Computed values

## BiRuO3 (R3m)
LDA+U results
density of states within about 0.2 eV of the Fermi level: 0.651 states/eV per atom

## CoPdFe (P-3m1)
DFT (r2SCAN) results
density of states within about 0.2 eV of the Fermi level: 0.666 states/eV per atom
spin polarisation near the Fermi level: -60.10 %
largest spin moment on one atom: 3.097 μB

## Zr2InTe3 (P-3m1)
DFT (PBEsol) results
density of states within about 0.2 eV of the Fermi level: 0.486 states/eV per atom

## Cu3In5Al (P3m1), on the lattice of Pt3In5Al
DFT (PBEsol) results
density of states within about 0.2 eV of the Fermi level: 0.344 states/eV per atom